Relaxed structures from a DFT study of the reaction O-H* + Sn(iPr)(NMe2)3 → O-Sn(iPr)(NMe2)2* + HNMe2 (first ligand exchange) on hydroxylated rutile SnO2(110), with 4.7 terminal OH and 4.7 bridging OH per nm²

They can include metastable forms and reference structures, such as a clean host or a free molecule. Learned potentials proposed many of the starting structures, and made any amorphous part.

A slab (C7H42N2O108Sn49), relaxed in r2SCAN+rVV10 with the first 90 atoms held:
208
Lattice="11.7086 0 0 4.0184 10.9974 0 0 0 35" pbc="T T F"
H 0.828 0.143 6.003
H 3.453 1.976 6.006
H 6.062 3.806 6
H 8.692 5.643 6.003
H 11.317 7.475 6.007
H 13.927 9.304 6.001
O 2.922 1.295 6.444
O 5.537 3.125 6.444
O 8.164 4.962 6.444
O 10.786 6.794 6.445
O 13.402 8.622 6.445
O 4.319 10.459 6.444
H 6.565 1.755 6.693
H 9.187 3.588 6.692
H 11.807 5.422 6.694
H 2.718 7.256 6.695
H 5.341 9.089 6.694
H 7.963 10.921 6.693
O 7.095 1.01 7.107
O 9.716 2.843 7.107
O 12.337 4.676 7.109
O 3.249 6.51 7.108
O 5.871 8.343 7.108
O 8.492 10.176 7.108
O 9.669 0.12 8.24
O 12.29 1.953 8.241
O 3.202 3.786 8.242
O 5.824 5.619 8.24
O 8.445 7.452 8.241
O 11.066 9.284 8.242
Sn 2.659 1.777 8.392
Sn 5.279 3.61 8.392
Sn 7.901 5.443 8.391
Sn 10.522 7.275 8.392
Sn 13.143 9.109 8.392
Sn 4.056 10.942 8.392
Sn 8.5 1.793 8.464
Sn 11.122 3.626 8.466
Sn 2.034 5.459 8.466
Sn 4.655 7.292 8.465
Sn 7.277 9.125 8.466
Sn 9.898 10.958 8.466
O 4.719 1.633 8.638
O 7.339 3.466 8.635
O 9.961 5.299 8.638
O 12.582 7.132 8.639
O 3.494 8.965 8.635
O 6.116 10.798 8.637
O 7.262 0.776 9.745
O 9.883 2.609 9.745
O 12.504 4.442 9.746
O 3.417 6.274 9.745
O 6.038 8.107 9.745
O 8.659 9.94 9.746
O 11.658 0.071 10.449
O 2.571 1.904 10.45
O 5.192 3.738 10.449
O 7.813 5.571 10.449
O 10.434 7.403 10.45
O 13.055 9.236 10.45
Sn 1.314 0.911 11.747
O 5.114 1.058 11.712
Sn 3.936 2.744 11.747
O 7.735 2.891 11.712
Sn 6.556 4.577 11.747
O 10.356 4.724 11.713
Sn 9.178 6.41 11.747
O 12.977 6.557 11.713
Sn 11.799 8.243 11.747
O 3.89 8.39 11.713
Sn 14.42 10.076 11.748
O 6.511 10.223 11.714
Sn 7.173 0.905 11.802
Sn 9.794 2.737 11.802
Sn 12.415 4.57 11.802
Sn 3.328 6.403 11.802
Sn 5.949 8.236 11.802
Sn 8.57 10.069 11.802
O 9.226 0.759 11.857
O 11.847 2.592 11.857
O 2.76 4.425 11.857
O 5.381 6.258 11.858
O 8.002 8.091 11.858
O 10.623 9.924 11.857
O 2.657 1.782 13.054
O 5.278 3.615 13.054
O 7.899 5.448 13.054
O 10.52 7.281 13.055
O 13.141 9.114 13.055
O 4.054 10.947 13.054
O 9.742 2.81 13.85
O 12.363 4.644 13.85
O 3.276 6.477 13.849
O 5.899 8.31 13.849
O 7.121 0.976 13.85
O 8.521 10.142 13.852
O 9.642 0.166 15.045
O 12.262 1.999 15.044
O 3.174 3.832 15.042
O 5.795 5.665 15.043
O 8.417 7.496 15.045
O 11.039 9.329 15.048
Sn 11.695 0.021 15.1
Sn 2.607 1.854 15.1
Sn 5.227 3.686 15.099
Sn 7.848 5.518 15.097
Sn 10.47 7.352 15.097
Sn 13.092 9.186 15.097
Sn 5.845 0.014 15.163
O 4.665 1.7 15.192
Sn 8.464 1.845 15.157
O 7.286 3.532 15.194
Sn 11.086 3.679 15.155
O 9.908 5.365 15.195
Sn 13.707 5.512 15.154
O 12.529 7.199 15.196
Sn 4.621 7.346 15.154
O 3.443 9.032 15.193
Sn 7.243 9.179 15.156
O 6.063 10.864 15.195
O 7.217 0.846 16.459
O 9.833 2.683 16.456
O 12.452 4.52 16.457
O 3.364 6.35 16.454
O 5.987 8.182 16.454
O 8.609 10.008 16.46
O 11.603 0.154 17.159
O 2.513 1.987 17.157
O 5.132 3.823 17.155
O 7.758 5.648 17.155
O 10.381 7.479 17.156
O 13.006 9.313 17.156
O 5.067 1.129 18.232
O 7.682 2.957 18.259
O 10.305 4.788 18.271
O 12.929 6.621 18.282
O 3.834 8.456 18.265
O 6.454 10.284 18.262
Sn 1.281 0.964 18.438
Sn 3.903 2.793 18.437
Sn 6.519 4.628 18.432
Sn 9.141 6.459 18.427
Sn 11.768 8.295 18.425
Sn 14.384 10.133 18.434
Sn 7.113 0.983 18.521
Sn 9.74 2.81 18.509
Sn 12.366 4.642 18.513
Sn 3.281 6.475 18.506
Sn 5.896 8.316 18.509
Sn 8.516 10.146 18.518
O 9.193 0.803 18.676
O 11.818 2.637 18.678
O 2.732 4.47 18.678
O 5.357 6.306 18.667
O 7.971 8.128 18.688
O 10.602 9.966 18.674
O 2.698 1.727 19.791
O 5.306 3.582 19.795
O 7.934 5.4 19.792
O 10.55 7.245 19.794
O 13.172 9.075 19.796
O 4.08 10.914 19.799
H 3.244 0.967 20.181
H 5.847 2.833 20.202
H 8.469 4.645 20.193
H 11.084 6.491 20.194
H 13.705 8.33 20.204
H 4.609 10.162 20.204
O 8.258 10.646 20.422
O 6.865 1.519 20.464
O 9.461 3.292 20.462
O 12.088 5.13 20.465
O 3.048 6.972 20.464
O 5.571 8.761 20.47
H 4.934 8.11 20.808
H 8.888 2.625 20.869
H 11.547 4.451 20.894
H 2.542 6.286 20.922
H 6.358 0.87 20.982
H 7.663 7.251 21.343
H 10.938 9.556 21.264
Sn 8.071 9.736 22.186
H 9.991 7.203 22.255
C 11.105 9.842 22.303
H 11.918 10.581 22.308
H 2.575 1.917 22.395
C 7.843 7.581 22.366
H 0.831 0.169 22.481
H 5.706 7.547 22.825
H 11.472 8.956 22.848
H 9.035 5.885 22.935
C 9.137 6.976 22.892
N 9.898 10.399 22.883
H 4.191 1.552 23.026
C 3.123 1.387 23.189
C 6.653 7.202 23.238
N 6.839 10.963 23.223
H 6.599 6.11 23.313
H 5.198 9.653 23.336
C 5.414 10.721 23.317
H 9.368 7.322 23.903
H 2.85 1.854 24.145
H 1 0.161 24.243
H 6.745 7.594 24.254
C 10.066 10.712 24.286
H 6.814 0.491 24.417
H 5.114 0.08 24.714
H 10.393 9.839 24.876

A slab (C7H42N2O108Sn49), relaxed in r2SCAN+rVV10 with the first 90 atoms held:
208
Lattice="11.7086 0 0 4.0184 10.9974 0 0 0 35" pbc="T T F"
H 0.828 0.143 6.003
H 3.453 1.976 6.006
H 6.062 3.806 6
H 8.692 5.643 6.003
H 11.317 7.475 6.007
H 13.927 9.304 6.001
O 2.922 1.295 6.444
O 5.537 3.125 6.444
O 8.164 4.962 6.444
O 10.786 6.794 6.445
O 13.402 8.622 6.445
O 4.319 10.459 6.444
H 6.565 1.755 6.693
H 9.187 3.588 6.692
H 11.807 5.422 6.694
H 2.718 7.256 6.695
H 5.341 9.089 6.694
H 7.963 10.921 6.693
O 7.095 1.01 7.107
O 9.716 2.843 7.107
O 12.337 4.676 7.109
O 3.249 6.51 7.108
O 5.871 8.343 7.108
O 8.492 10.176 7.108
O 9.669 0.12 8.24
O 12.29 1.953 8.241
O 3.202 3.786 8.242
O 5.824 5.619 8.24
O 8.445 7.452 8.241
O 11.066 9.284 8.242
Sn 2.659 1.777 8.392
Sn 5.279 3.61 8.392
Sn 7.901 5.443 8.391
Sn 10.522 7.275 8.392
Sn 13.143 9.109 8.392
Sn 4.056 10.942 8.392
Sn 8.5 1.793 8.464
Sn 11.122 3.626 8.466
Sn 2.034 5.459 8.466
Sn 4.655 7.292 8.465
Sn 7.277 9.125 8.466
Sn 9.898 10.958 8.466
O 4.719 1.633 8.638
O 7.339 3.466 8.635
O 9.961 5.299 8.638
O 12.582 7.132 8.639
O 3.494 8.965 8.635
O 6.116 10.798 8.637
O 7.262 0.776 9.745
O 9.883 2.609 9.745
O 12.504 4.442 9.746
O 3.417 6.274 9.745
O 6.038 8.107 9.745
O 8.659 9.94 9.746
O 11.658 0.071 10.449
O 2.571 1.904 10.45
O 5.192 3.738 10.449
O 7.813 5.571 10.449
O 10.434 7.403 10.45
O 13.055 9.236 10.45
Sn 1.314 0.911 11.747
O 5.114 1.058 11.712
Sn 3.936 2.744 11.747
O 7.735 2.891 11.712
Sn 6.556 4.577 11.747
O 10.356 4.724 11.713
Sn 9.178 6.41 11.747
O 12.977 6.557 11.713
Sn 11.799 8.243 11.747
O 3.89 8.39 11.713
Sn 14.42 10.076 11.748
O 6.511 10.223 11.714
Sn 7.173 0.905 11.802
Sn 9.794 2.737 11.802
Sn 12.415 4.57 11.802
Sn 3.328 6.403 11.802
Sn 5.949 8.236 11.802
Sn 8.57 10.069 11.802
O 9.226 0.759 11.857
O 11.847 2.592 11.857
O 2.76 4.425 11.857
O 5.381 6.258 11.858
O 8.002 8.091 11.858
O 10.623 9.924 11.857
O 2.657 1.782 13.054
O 5.278 3.615 13.054
O 7.899 5.448 13.054
O 10.52 7.281 13.055
O 13.141 9.114 13.055
O 4.054 10.947 13.054
O 5.898 8.309 13.849
O 7.121 0.975 13.851
O 9.743 2.81 13.851
O 12.364 4.644 13.852
O 3.275 6.476 13.851
O 8.521 10.142 13.852
O 9.641 0.165 15.048
O 12.262 1.999 15.049
O 3.175 3.833 15.046
O 5.795 5.664 15.045
O 8.418 7.497 15.049
Sn 11.694 0.021 15.099
Sn 2.607 1.854 15.098
Sn 5.228 3.685 15.098
Sn 7.848 5.518 15.095
Sn 10.471 7.352 15.097
Sn 13.092 9.185 15.1
O 11.04 9.329 15.051
Sn 5.844 0.013 15.162
O 4.665 1.699 15.196
Sn 8.464 1.845 15.155
O 7.286 3.532 15.196
Sn 11.087 3.68 15.156
O 9.908 5.366 15.198
Sn 13.708 5.513 15.157
O 12.53 7.198 15.2
Sn 4.62 7.344 15.152
O 3.443 9.031 15.198
Sn 7.242 9.179 15.154
O 6.063 10.865 15.197
O 7.214 0.848 16.461
O 9.832 2.682 16.456
O 12.452 4.521 16.46
O 3.364 6.355 16.461
O 5.986 8.178 16.452
O 8.609 10.006 16.46
O 11.598 0.152 17.16
O 2.515 1.991 17.157
O 5.134 3.821 17.157
O 7.756 5.646 17.152
O 10.385 7.479 17.159
O 13.008 9.31 17.163
O 5.06 1.124 18.247
O 6.449 10.284 18.248
O 7.683 2.954 18.269
O 10.307 4.786 18.269
O 12.93 6.624 18.293
O 3.841 8.46 18.291
Sn 1.281 0.966 18.43
Sn 3.903 2.795 18.439
Sn 6.52 4.627 18.431
Sn 9.144 6.455 18.421
Sn 11.766 8.295 18.436
Sn 14.383 10.134 18.441
Sn 7.112 0.98 18.519
Sn 9.743 2.808 18.508
Sn 12.367 4.643 18.516
Sn 3.282 6.477 18.516
Sn 5.9 8.316 18.501
Sn 8.511 10.142 18.517
O 9.191 0.804 18.685
O 11.819 2.637 18.674
O 2.734 4.471 18.682
O 5.361 6.309 18.679
O 7.97 8.122 18.687
O 10.598 9.964 18.678
O 2.696 1.726 19.792
O 5.307 3.585 19.797
O 7.943 5.392 19.783
O 10.544 7.242 19.802
O 13.169 9.08 19.807
O 4.081 10.927 19.802
H 3.227 0.965 20.188
H 5.845 2.832 20.202
H 8.474 4.638 20.186
H 11.079 6.491 20.205
H 13.702 8.337 20.216
H 4.62 10.188 20.207
O 8.226 10.587 20.433
O 6.828 1.489 20.465
O 9.476 3.292 20.464
O 12.085 5.12 20.468
O 3.054 6.973 20.473
O 5.63 8.797 20.475
H 6.258 0.844 20.915
H 8.93 2.615 20.889
H 11.54 4.438 20.887
H 2.55 6.287 20.932
H 5.002 8.165 20.858
H 10.782 9.587 21.362
H 6.214 6.581 21.451
H 8.646 7.02 21.602
Sn 7.861 9.52 22.084
H 1.923 1.459 22.351
C 6.71 6.576 22.418
C 8.011 7.363 22.421
C 10.87 9.853 22.417
H 11.622 10.65 22.493
H 4.457 10.462 22.569
H 6.933 5.528 22.654
H 3.591 1.34 22.938
N 9.596 10.282 22.949
H 11.284 8.979 22.952
C 2.565 1.014 23.127
H 6.012 6.932 23.179
N 6.504 10.564 23.162
H 5.105 9.006 23.349
C 5.148 10.097 23.347
C 8.753 7.197 23.746
H 9.723 7.693 23.751
H 8.923 6.131 23.932
H 2.252 1.434 24.093
H 4.757 10.446 24.313
C 9.667 10.622 24.348
H 6.324 0.477 24.508
H 8.171 7.585 24.586
H 8.679 10.887 24.728
H 10.056 9.792 24.964

A slab (C7H42N2O108Sn49), relaxed in r2SCAN+rVV10 with the first 90 atoms held:
208
Lattice="11.7086 0 0 4.0184 10.9974 0 0 0 35" pbc="T T F"
H 0.828 0.143 6.003
H 3.453 1.976 6.006
H 6.062 3.806 6
H 8.692 5.643 6.003
H 11.317 7.475 6.007
H 13.927 9.304 6.001
O 2.922 1.295 6.444
O 5.537 3.125 6.444
O 8.164 4.962 6.444
O 10.786 6.794 6.445
O 13.402 8.622 6.445
O 4.319 10.459 6.444
H 6.565 1.755 6.693
H 9.187 3.588 6.692
H 11.807 5.422 6.694
H 2.718 7.256 6.695
H 5.341 9.089 6.694
H 7.963 10.921 6.693
O 7.095 1.01 7.107
O 9.716 2.843 7.107
O 12.337 4.676 7.109
O 3.249 6.51 7.108
O 5.871 8.343 7.108
O 8.492 10.176 7.108
O 9.669 0.12 8.24
O 12.29 1.953 8.241
O 3.202 3.786 8.242
O 5.824 5.619 8.24
O 8.445 7.452 8.241
O 11.066 9.284 8.242
Sn 2.659 1.777 8.392
Sn 5.279 3.61 8.392
Sn 7.901 5.443 8.391
Sn 10.522 7.275 8.392
Sn 13.143 9.109 8.392
Sn 4.056 10.942 8.392
Sn 8.5 1.793 8.464
Sn 11.122 3.626 8.466
Sn 2.034 5.459 8.466
Sn 4.655 7.292 8.465
Sn 7.277 9.125 8.466
Sn 9.898 10.958 8.466
O 4.719 1.633 8.638
O 7.339 3.466 8.635
O 9.961 5.299 8.638
O 12.582 7.132 8.639
O 3.494 8.965 8.635
O 6.116 10.798 8.637
O 7.262 0.776 9.745
O 9.883 2.609 9.745
O 12.504 4.442 9.746
O 3.417 6.274 9.745
O 6.038 8.107 9.745
O 8.659 9.94 9.746
O 11.658 0.071 10.449
O 2.571 1.904 10.45
O 5.192 3.738 10.449
O 7.813 5.571 10.449
O 10.434 7.403 10.45
O 13.055 9.236 10.45
Sn 1.314 0.911 11.747
O 5.114 1.058 11.712
Sn 3.936 2.744 11.747
O 7.735 2.891 11.712
Sn 6.556 4.577 11.747
O 10.356 4.724 11.713
Sn 9.178 6.41 11.747
O 12.977 6.557 11.713
Sn 11.799 8.243 11.747
O 3.89 8.39 11.713
Sn 14.42 10.076 11.748
O 6.511 10.223 11.714
Sn 7.173 0.905 11.802
Sn 9.794 2.737 11.802
Sn 12.415 4.57 11.802
Sn 3.328 6.403 11.802
Sn 5.949 8.236 11.802
Sn 8.57 10.069 11.802
O 9.226 0.759 11.857
O 11.847 2.592 11.857
O 2.76 4.425 11.857
O 5.381 6.258 11.858
O 8.002 8.091 11.858
O 10.623 9.924 11.857
O 2.657 1.782 13.054
O 5.278 3.615 13.054
O 7.899 5.448 13.054
O 10.52 7.281 13.055
O 13.141 9.114 13.055
O 4.054 10.947 13.054
O 5.898 8.309 13.849
O 7.121 0.976 13.851
O 9.743 2.81 13.851
O 12.364 4.644 13.851
O 3.275 6.476 13.851
O 8.521 10.142 13.852
O 9.641 0.165 15.047
O 12.262 1.999 15.048
O 3.175 3.833 15.045
O 5.795 5.664 15.044
O 8.418 7.497 15.048
Sn 11.694 0.021 15.099
Sn 2.607 1.854 15.098
Sn 5.227 3.685 15.099
Sn 7.848 5.518 15.096
Sn 10.471 7.352 15.097
Sn 13.093 9.185 15.099
O 11.04 9.329 15.051
Sn 5.845 0.014 15.161
O 4.665 1.699 15.195
Sn 8.464 1.845 15.156
O 7.286 3.532 15.196
Sn 11.087 3.68 15.156
O 9.908 5.366 15.198
Sn 13.708 5.513 15.157
O 12.53 7.199 15.199
Sn 4.62 7.345 15.152
O 3.443 9.031 15.197
Sn 7.242 9.179 15.154
O 6.063 10.865 15.195
O 7.214 0.847 16.461
O 9.832 2.682 16.456
O 12.453 4.521 16.459
O 3.364 6.355 16.46
O 5.987 8.178 16.452
O 8.61 10.006 16.458
O 11.598 0.154 17.159
O 2.515 1.992 17.156
O 5.133 3.822 17.158
O 7.756 5.646 17.153
O 10.385 7.479 17.158
O 13.008 9.311 17.161
O 5.062 1.125 18.245
O 6.449 10.285 18.243
O 7.682 2.954 18.267
O 10.307 4.787 18.268
O 12.93 6.624 18.29
O 3.84 8.46 18.288
Sn 1.281 0.966 18.43
Sn 3.903 2.795 18.44
Sn 6.521 4.627 18.432
Sn 9.144 6.456 18.422
Sn 11.767 8.296 18.433
Sn 14.383 10.134 18.44
Sn 7.112 0.98 18.521
Sn 9.742 2.809 18.508
Sn 12.367 4.644 18.515
Sn 3.283 6.477 18.515
Sn 5.899 8.317 18.503
Sn 8.511 10.143 18.513
O 9.191 0.804 18.683
O 11.819 2.638 18.673
O 2.734 4.471 18.681
O 5.361 6.309 18.68
O 7.97 8.123 18.687
O 10.597 9.964 18.677
O 2.696 1.726 19.79
O 5.307 3.584 19.797
O 7.943 5.393 19.784
O 10.545 7.243 19.801
O 13.169 9.079 19.804
O 4.082 10.926 19.8
H 3.228 0.962 20.184
H 5.845 2.833 20.204
H 8.475 4.638 20.186
H 11.08 6.491 20.203
H 13.702 8.336 20.213
H 4.622 10.186 20.207
O 8.218 10.594 20.425
O 6.837 1.495 20.467
O 9.472 3.292 20.462
O 12.085 5.124 20.467
O 3.052 6.974 20.472
O 5.625 8.803 20.474
H 6.286 0.849 20.939
H 8.918 2.619 20.883
H 11.543 4.442 20.889
H 2.547 6.288 20.931
H 4.999 8.168 20.859
H 10.812 9.538 21.313
H 6.252 6.6 21.453
H 8.683 7.028 21.655
Sn 7.909 9.541 22.093
H 1.991 1.488 22.349
C 6.726 6.604 22.431
C 10.924 9.818 22.362
H 11.705 10.589 22.413
C 8.03 7.386 22.453
H 4.525 10.492 22.598
H 6.939 5.558 22.685
H 3.667 1.37 22.916
H 11.314 8.939 22.907
N 9.672 10.305 22.9
C 2.641 1.052 23.123
H 6.012 6.973 23.171
N 6.574 10.603 23.182
H 5.172 9.055 23.411
C 5.217 10.144 23.383
C 8.739 7.242 23.798
H 9.714 7.728 23.815
H 8.892 6.179 24.015
H 2.343 1.488 24.087
H 4.831 10.518 24.341
C 9.776 10.662 24.294
H 6.469 0.492 24.429
H 8.142 7.657 24.616
H 8.807 10.973 24.685
H 10.141 9.827 24.919

A slab (C7H42N2O108Sn49), relaxed in r2SCAN+rVV10 with the first 90 atoms held:
208
Lattice="11.7086 0 0 4.0184 10.9974 0 0 0 35" pbc="T T F"
H 0.828 0.143 6.003
H 3.453 1.976 6.006
H 6.062 3.806 6
H 8.692 5.643 6.003
H 11.317 7.475 6.007
H 13.927 9.304 6.001
O 2.922 1.295 6.444
O 5.537 3.125 6.444
O 8.164 4.962 6.444
O 10.786 6.794 6.445
O 13.402 8.622 6.445
O 4.319 10.459 6.444
H 6.565 1.755 6.693
H 9.187 3.588 6.692
H 11.807 5.422 6.694
H 2.718 7.256 6.695
H 5.341 9.089 6.694
H 7.963 10.921 6.693
O 7.095 1.01 7.107
O 9.716 2.843 7.107
O 12.337 4.676 7.109
O 3.249 6.51 7.108
O 5.871 8.343 7.108
O 8.492 10.176 7.108
O 9.669 0.12 8.24
O 12.29 1.953 8.241
O 3.202 3.786 8.242
O 5.824 5.618 8.24
O 8.445 7.452 8.241
O 11.066 9.284 8.242
Sn 2.659 1.777 8.392
Sn 5.279 3.61 8.392
Sn 7.901 5.443 8.391
Sn 10.522 7.275 8.392
Sn 13.143 9.109 8.392
Sn 4.056 10.942 8.392
Sn 8.5 1.793 8.464
Sn 11.122 3.626 8.466
Sn 2.034 5.459 8.466
Sn 4.655 7.292 8.465
Sn 7.277 9.125 8.466
Sn 9.898 10.958 8.466
O 4.719 1.633 8.638
O 7.339 3.466 8.635
O 9.961 5.299 8.638
O 12.582 7.132 8.638
O 3.494 8.965 8.635
O 6.116 10.798 8.637
O 7.262 0.776 9.745
O 9.883 2.609 9.745
O 12.504 4.442 9.746
O 3.417 6.274 9.746
O 6.038 8.107 9.745
O 8.659 9.94 9.746
O 11.658 0.071 10.449
O 2.571 1.904 10.45
O 5.192 3.738 10.449
O 7.813 5.57 10.449
O 10.434 7.403 10.45
O 13.056 9.236 10.45
Sn 1.314 0.911 11.747
O 5.114 1.058 11.712
Sn 3.936 2.744 11.747
O 7.735 2.891 11.712
Sn 6.556 4.577 11.747
O 10.356 4.724 11.713
Sn 9.178 6.41 11.747
O 12.977 6.557 11.713
Sn 11.799 8.243 11.747
O 3.89 8.39 11.713
Sn 14.42 10.076 11.748
O 6.511 10.223 11.714
Sn 7.173 0.904 11.802
Sn 9.794 2.737 11.802
Sn 12.415 4.57 11.802
Sn 3.328 6.403 11.802
Sn 5.949 8.236 11.802
Sn 8.57 10.069 11.802
O 9.226 0.759 11.857
O 11.847 2.592 11.857
O 2.76 4.425 11.858
O 5.381 6.258 11.858
O 8.002 8.091 11.858
O 10.623 9.924 11.857
O 2.657 1.782 13.054
O 5.278 3.615 13.054
O 7.899 5.448 13.054
O 10.52 7.28 13.054
O 13.141 9.114 13.054
O 4.054 10.947 13.054
O 7.118 0.976 13.848
O 9.741 2.812 13.846
O 12.364 4.646 13.847
O 3.279 6.478 13.849
O 5.9 8.309 13.853
O 8.519 10.139 13.852
O 9.642 0.166 15.038
O 12.261 1.999 15.036
O 3.175 3.832 15.041
O 5.797 5.664 15.043
O 8.417 7.495 15.045
O 11.039 9.33 15.044
Sn 11.695 0.02 15.099
Sn 2.605 1.854 15.098
Sn 5.227 3.687 15.097
Sn 11.086 3.679 15.149
Sn 7.848 5.519 15.098
Sn 10.469 7.353 15.097
Sn 13.092 9.186 15.098
Sn 5.84 0.011 15.162
O 4.665 1.7 15.191
Sn 8.465 1.845 15.15
O 7.287 3.533 15.194
O 9.907 5.365 15.195
Sn 13.71 5.515 15.154
O 12.529 7.199 15.192
Sn 4.623 7.347 15.162
O 3.442 9.031 15.191
Sn 7.241 9.178 15.166
O 6.063 10.865 15.191
O 7.217 0.849 16.45
O 12.451 4.514 16.446
O 9.831 2.684 16.451
O 3.367 6.347 16.457
O 5.989 8.177 16.467
O 8.613 10.003 16.463
O 11.602 0.152 17.151
O 2.505 1.991 17.151
O 5.137 3.824 17.151
O 7.756 5.652 17.159
O 10.376 7.482 17.153
O 13.003 9.318 17.153
O 5.062 1.127 18.217
O 12.918 6.619 18.248
O 6.471 10.294 18.24
O 7.685 2.96 18.269
O 10.304 4.787 18.274
O 3.833 8.45 18.258
Sn 1.281 0.959 18.435
Sn 3.899 2.793 18.424
Sn 6.518 4.629 18.432
Sn 9.144 6.463 18.428
Sn 11.766 8.297 18.426
Sn 14.385 10.129 18.434
Sn 7.115 0.98 18.503
Sn 9.744 2.808 18.506
Sn 12.368 4.641 18.496
Sn 3.274 6.482 18.518
Sn 5.892 8.317 18.532
Sn 8.516 10.151 18.534
O 9.191 0.805 18.672
O 11.82 2.637 18.67
O 2.732 4.469 18.657
O 5.352 6.303 18.691
O 7.974 8.135 18.71
O 10.597 9.964 18.659
O 2.694 1.741 19.787
O 5.31 3.565 19.784
O 7.933 5.408 19.799
O 10.56 7.233 19.788
O 13.17 9.07 19.793
O 4.079 10.905 19.778
H 3.249 0.997 20.192
H 5.847 2.808 20.183
H 8.464 4.655 20.198
H 11.094 6.483 20.187
H 13.695 8.312 20.197
H 4.629 10.123 20.152
O 5.534 8.862 20.413
O 6.806 1.441 20.452
O 9.482 3.287 20.463
O 12.118 5.126 20.455
O 2.915 6.9 20.471
O 8.344 10.75 20.455
H 6.159 0.799 20.793
H 2.282 6.24 20.796
H 8.95 2.604 20.896
H 11.592 4.442 20.893
H 8.044 10.092 21.146
H 5.201 5.654 21.344
H 8.226 7.402 21.387
H 0.566 1.051 21.998
H 9.589 8.298 22.052
C 8.578 7.937 22.271
H 2.219 0.595 22.425
H 6.584 5.504 22.437
C 5.495 5.584 22.391
Sn 5.685 8.631 22.368
N 7.696 9.064 22.569
H 14.429 10.55 22.619
C 1.188 0.6 22.784
H 5.079 4.65 22.785
H 3.891 6.825 23.09
H 8.65 7.221 23.105
N 4.769 10.258 23.133
C 4.977 6.765 23.198
C 15.064 10.204 23.45
H 9.119 10.205 23.607
H 1.144 1.259 23.663
H 14.76 9.185 23.702
C 8.133 9.753 23.777
H 7.436 10.547 24.046
H 14.841 10.839 24.319
H 8.227 9.076 24.64
C 5.363 6.698 24.672
H 6.449 6.682 24.8
H 4.973 5.777 25.118
H 4.971 7.54 25.247
